Calculated properties

* FeCrV$_{4}$ (P4/mmm), (001) plane strained biaxially by +2%, remaining dimensions unchanged: PET-OMAD-S (machine-learned potential) E$_{strained}$ − E$_{unstrained}$ 14.03 meV per atom, average in-plane normal stress (+ tensile, − compressive) 9.005 GPa
* GeSi$_{2}$ (I4$_{1}$/amd), +2% axial strain in the [100] direction: r²SCAN E$_{strained}$ − E$_{unstrained}$ 4.124 meV per atom, axial stress under uniaxial loading (tensile positive) 3.215 GPa
* MgSe (P4$_{2}$/mnm), sheared by +3.38% between the [001] and [110] axes: PBEsol E$_{strained}$ − E$_{unstrained}$ 1.218 meV per atom, τ 0.428 GPa
* Ag$_{2}$GeS$_{2}$Te (Cmc2$_{1}$), sheared by +1.5% between the [010] and [001] axes: PBEsol E$_{strained}$ − E$_{unstrained}$ 0.251 meV per atom, τ 0.220 GPa
* rutile GeO$_{2}$, -1% axial strain in the [001] direction: PET-OMat-S (machine-learned potential) E$_{strained}$ − E$_{unstrained}$ 1.179 meV per atom, axial stress under uniaxial loading (tensile positive) -3.943 GPa
* akimotoite (MgSiO3) (R-3), -1.5% uniaxial strain along [1-100]: PET-MAD-S 1.6 (machine-learned potential) E$_{strained}$ − E$_{unstrained}$ 2.428 meV per atom, axial stress under uniaxial loading (tensile positive) -5.967 GPa
* Sc6AlN7 (Immm), -1.6% biaxial strain in the (001) plane: PBEsol E$_{strained}$ − E$_{unstrained}$ 8.837 meV per atom, average in-plane normal stress (+ tensile, − compressive) -8.395 GPa
* ordered Mg$_{0.5}$Zn$_{0.5}$O (R3m), (0001) plane strained biaxially by +2%, remaining dimensions unchanged: PBEsol E$_{strained}$ − E$_{unstrained}$ 8.583 meV per atom, average in-plane normal stress (+ tensile, − compressive) 5.872 GPa
* ScGa2AlN4 (Amm2), +0.75% uniaxial strain along [100]: r²SCAN E$_{strained}$ − E$_{unstrained}$ 0.455 meV per atom, axial stress under uniaxial loading (tensile positive) 1.828 GPa
* Ga$_{5}$InP$_{3}$Sb$_{3}$ (P3m1), -2% isotropic strain within the (11$\bar{2}$0) plane: r2SCAN+D3(BJ) E$_{strained}$ − E$_{unstrained}$ 9.001 meV per atom, average in-plane normal stress (+ tensile, − compressive) -2.814 GPa
* TaNb3As2P2 (Cm), -3.6% biaxial strain in the (001) plane: HSE03+SOC E$_{strained}$ − E$_{unstrained}$ 44.41 meV per atom, average in-plane normal stress (+ tensile, − compressive) -12.68 GPa
* hexagonal Mn$_{3}$Ge (P6$_{3}$/mmc), +1.6% isotropic strain within the (0001) plane: PET-OMat-S (machine-learned potential) E$_{strained}$ − E$_{unstrained}$ 1.884 meV per atom, average in-plane normal stress (+ tensile, − compressive) 2.322 GPa
* Ca2NI (P63/mmc), +3% biaxial strain in the (10-10) plane, other dimensions held: r2SCAN+D3(BJ)-ATM E$_{strained}$ − E$_{unstrained}$ 15.89 meV per atom, average in-plane normal stress (+ tensile, − compressive) 3.516 GPa
* Si3Ge7 (R3m), -2% biaxial strain in the (0001) plane: PBEsol E$_{strained}$ − E$_{unstrained}$ 10.51 meV per atom, average in-plane normal stress (+ tensile, − compressive) -3.980 GPa
* Li2TiF6 (P-31m), +2.25% shear strain between [0001] and [1-100]: PET-MAD-S 1.6 (machine-learned potential) E$_{strained}$ − E$_{unstrained}$ 0.803 meV per atom, τ 1.130 GPa
* V$_{5}$NbHf$_{2}$S$_{12}$ (P1), +1.2% isotropic strain within the (001) plane: PBEsol E$_{strained}$ − E$_{unstrained}$ 2.460 meV per atom, average in-plane normal stress (+ tensile, − compressive) 1.720 GPa